r2SCAN+SOC gives neutral Vac_Sc (site 2 of 3) in monoclinic Sc5TiAs6 (scandium titanium arsenide) in C2/m, no. 12 (36-atom cell, μi = μi(pure element)) (remark: doubtful: it includes the strain energy of another functional's geometry) a defect formation enthalpy ΔHf of 4.48 eV.
r²SCAN gives neutral Br_i in triclinic CsBi2Br7 (cesium bismuth bromide) in P-1, no. 2 (40-atom cell, μi = μi(pure element)) a defect formation enthalpy ΔHf of 0.85 eV.
r²SCAN gives neutral W_Mo in cubic Ta-Nb-W-Mo compound TaNbWMo in F-43m, no. 216 (32-atom cell, μi = μi(pure element)) a defect formation enthalpy ΔHf of 0.18 eV.
HSE06 gives neutral Rh_Mg in rhombohedral Mg-Rh-Zn compound MgRh4Zn3 in R-3m, no. 166 (32-atom cell, μi = μi(pure element)) (remark: doubtful: it includes the strain energy of another functional's geometry) a defect formation enthalpy ΔHf of 1.72 eV.
BLYP gives a neutral Sn-on-Cd antisite in CdSnGe2O7 in Imma (44-atom cell, from the pure elements) (remark: doubtful: it includes the strain energy of another functional's geometry) a defect formation enthalpy ΔHf of 1.21 eV.
PET-OMat-S (machine-learned potential) gives neutral Vac_Cr in tetragonal Ti-Cr-Al compound TiCrAl6 in P4/mmm, no. 123 (32-atom cell, μi = μi(pure element)) a defect formation enthalpy ΔHf of 1.04 eV.
HSE06 predicts that a neutral La-on-Au antisite in BaLaAuTe3 in Cmcm (36-atom cell, from the pure elements) (remark: doubtful: it includes the strain energy of another functional's geometry) has a defect formation enthalpy ΔHf of 0.28 eV.
r²SCAN gives neutral Vac_Pt (next to 4 Mg and 8 Pt) in tetragonal Mg-Pt-Sn compound MgPt6Sn in P4/mmm, no. 123 (32-atom cell, μi = μi(pure element)) a defect formation enthalpy ΔHf of 2.07 eV.
r2SCAN+rVV10 gives neutral Vac_Ga (site 4 of 6) in rhombohedral Ga6AlP6As in R3m, no. 160 (42-atom cell, μi = μi(pure element)) (remark: doubtful) a defect formation enthalpy ΔHf of 3.64 eV.
r²SCAN gives neutral Vac_Zr (site 2 of 3) in rhombohedral Zr6CrN7 (zirconium chromium nitride) in R-3m, no. 166 (42-atom cell, μi = μi(pure element)) a defect formation enthalpy ΔHf of 2.81 eV.
rev-vdW-DF2 gives neutral Cu_In in rhombohedral copper indium telluride in R3m, no. 160 (28-atom cell, μi = μi(pure element)) (remark: doubtful: it includes the strain energy of another functional's geometry) a defect formation enthalpy ΔHf of 0.13 eV.
PET-MAD-S 1.6 (machine-learned potential) predicts that neutral Ga_Si (site 2 of 3) in tetragonal Sr2Pt3GaSi4 (strontium platinum gallium silicide) in P-4m2, no. 115 (30-atom cell, μi = μi(pure element)) has a defect formation enthalpy ΔHf of 0.09 eV.
GGA-PBEsol gives neutral Ag_i in tetragonal Sr-Ag-Zn compound Sr2AgZn in P4/mmm, no. 123 (32-atom cell, μi = μi(pure element)) a defect formation enthalpy ΔHf of 0.75 eV.
r2SCAN+rVV10 predicts that a neutral F interstitial in VB2F8 in C2/m (33-atom cell, from the pure elements) (remark: doubtful: it includes the strain energy of another functional's geometry) has a defect formation enthalpy ΔHf of -2.59 eV.
PET-OMat-S (machine-learned potential) predicts that neutral H_i in keutschite (AgCu2AsS4) (40-atom cell, μi = μi(pure element)) has a defect formation enthalpy ΔHf of 0.60 eV.
SevenNet-l3i5 (machine-learned potential) gives neutral Vac_O (site 1 of 2) in hexagonal titanium orthosilicate in P63mc, no. 186 (36-atom cell, μi = μi(pure element)) a defect formation enthalpy ΔHf of 5.59 eV.